Computed values

AgLaMg₂ in F-43m, cubic, Y_La, 1 in 8
functional: DFT-LDA
remark: doubtful: it includes the strain energy of another functional's geometry
ΔE_sub: 0.01 eV

Cr₅Mo₄ in I4/mmm, tetragonal
functional: DFT (PBEsol)
bulk modulus B: 273 GPa

LaPd4Al in Cmmm, Sc substituting for La, 1 in 6
functional: DFT (r2SCAN)
mean density of states in a window of roughly ±0.4 eV centred on EF: 0.360 states/eV per atom

Al₄NiLaGe₂ in R-3m, rhombohedral
functional: HISS
mean density of states in a window of roughly ±0.4 eV centred on EF: 0.173 states/eV per atom